ordered Mg$_{0.25}$Cd$_{0.75}$S$_{0.75}$Se$_{0.25}$ (Pm, monoclinic), I$_\text{S}$ defect (site 3 of 3), 1 in 12 by HSE06 -> calculated largest energy gap near the Fermi level 2.048 eV, calculated occupied-unoccupied gap 0.000 eV
Fe3Co2Pt3Ni4 (Pm), neutral Ni vacancy (next to 3 Co, 4 Fe, 3 Ni and 2 Pt), 24-atom cell by HSE06 -> electronic DOS in a window of about ±0.4 eV centered on the Fermi energy 0.280 states/eV per atom, spin polarization ratio near the Fermi energy -26.72 %, maximum local spin moment 3.518 μ_B
AlInScY (F-43m, cubic), neutral Al$_\text{Y}$ defect, 32-atom cell, from the pure elements by LDA (remark: doubtful: it includes the strain energy of another functional's geometry) -> formation enthalpy 1.35 eV
SnPd$_{3}$ (I4/mmm, tetragonal), neutral Sn$_\text{Pd}$ defect (site 2 of 2), 32-atom cell by PBEsol -> electronic DOS in a window of about ±0.4 eV centered on the Fermi energy 0.427 states/eV per atom
Sc3Ti5N8 (R-3m), neutral Ti-on-Sc antisite, 32-atom cell, from the pure elements by r2SCAN+rVV10 -> formation enthalpy 0.59 eV
TiNi3Zn2 (P-3m1) by PBEsol -> electronic DOS in a window of about ±0.4 eV centered on the Fermi energy 0.689 states/eV per atom, G$_{H}$ 38.85 GPa, Hill-averaged Young's modulus 108.6 GPa, second-order elastic constant C$_{11}$ 288.7 GPa, second-order elastic constant C$_{12}$ 138.3 GPa, second-order elastic constant C$_{13}$ 100.0 GPa
Zr3HfO8 (Pmm2), N substituting for O (site 1 of 6), 12.5% N by MS2 -> net magnetic moment of the simulation cell (spin only) 1 μ_B, maximum local spin moment 0.543 μ_B
ordered Si$_{4}$Sn$_{1.5}$Ge$_{1.5}$C (C2, monoclinic) by PBEsol -> ΔE$_{f}$ 0.28 eV/atom
PdTiGe (P-62m, hexagonal) by r2SCAN+SOC (remark: doubtful: the average over energy may be far from the value at the Fermi level itself, and can even change the other way) -> electronic DOS in a window of about ±0.4 eV centered on the Fermi energy 0.579 states/eV per atom
MgCa$_{5}$ (P-62m, hexagonal), neutral Mg$_\text{i}$ defect, 36-atom cell, Ca-rich by HSE06 (remark: doubtful: it includes the strain energy of another functional's geometry) -> formation enthalpy 0.82 eV
Al$_{2}$ScYO$_{6}$ (Pmn2$_{1}$, orthorhombic) by HSE06+BSE -> binding energy E$_{b}$ of the lowest-energy direct exciton 0.941 eV, energy of the lowest optically active exciton 5.963 eV, refractive index at 589 nm including excitonic effects 2.047
Al$_{3}$MnZr$_{3}$Si$_{2}$ (P-62m, hexagonal), neutral V$_\text{Zr}$ defect, 27-atom cell by r2SCAN -> electronic DOS in a window of about ±0.4 eV centered on the Fermi energy 0.503 states/eV per atom, spin polarization ratio near the Fermi energy -11.88 %, net magnetic moment of the simulation cell (spin only) 5.41 μ_B, maximum local spin moment 2.854 μ_B
MgGeNb$_{2}$O$_{8}$ (Cm, monoclinic), Mo$_\text{Nb}$ defect (site 2 of 2), 1 in 8 by LDA+U -> calculated largest energy gap near the Fermi level 1.877 eV, calculated occupied-unoccupied gap 0.614 eV
Nb4AlC2As (P-6m2), (11-20) surface, 4.8 Å film by PBEsol -> WF 3.95 eV
CdMg$_{2}$S$_{2}$Se (Cmc2$_{1}$, orthorhombic), Sb$_\text{Mg}$ defect, 1 in 12 by HSE06 -> lattice parameter a 12.48 Å, lattice parameter b 7.168 Å, unit-cell edge length c 6.744 Å, mean dopant–neighbour distance over the 4 closest atoms 2.794 Å, lattice volume change on a per-atom basis 1.847 %
orthorhombic Rb2KOCl (Cmcm), V_Rb⁰ defect, 30-atom supercell, elemental reference states by r2SCAN+rVV10 (remark: doubtful: it includes the strain energy of another functional's geometry) -> formation enthalpy 2.32 eV
In$_{2}$Rh$_{3}$Mg (110) (P4/mmm, tetragonal), 6.7 Å film by TM (remark: doubtful: it includes the strain energy of another functional's geometry) -> γ$_{surf}$ 1.85 J m⁻²
Au$_{2}$InSb (110) (P4/mmm, tetragonal), 11.2 Å film by HISS -> electronic DOS in a window of about ±0.2 eV centered on the Fermi energy 0.337 states/eV per atom
Ba2YS3, (010) film, about 13 Å thick (on the ordered crystal's own axes), with O for the outermost S by r2SCAN -> WF 2.39 eV
ordered Mg$_{0.5}$Hg$_{0.5}$Te (I-42d, tetragonal) by N12 -> calculated direct gap E$_{g}$,dir 0.802 eV
La2PtPd3Al4 (P-4m2), Ni substituting for Al (site 2 of 3), 1 in 16 by r2SCAN -> lattice parameter a 4.372 Å, unit-cell edge length c 10.23 Å, mean dopant–neighbour distance over the 4 closest atoms 2.567 Å, lattice volume change on a per-atom basis -0.666 %
γ′-Co$_{3}$Ta, As$_\text{Co}$ defect, 1 in 24 by PET-OMat-S (machine-learned potential) -> substitution energy E$_{sub}$ 0.13 eV
K2NaTiOF5 (I4mm) by HSE12s -> calculated direct gap E$_{g}$,dir 6.669 eV
AgMnBr3 (silver manganese bromide) (C2/m) by DD-r2SCANH -> calculated largest energy gap near the Fermi level 4.053 eV, calculated occupied-unoccupied gap 4.053 eV, maximum local spin moment 4.580 μ_B